At the HSE06 hybrid DFT level, O-site P in alpha-Ga₂O₃ shows an off-center distance of the P dopant, charge state +5 of 1.85 Å.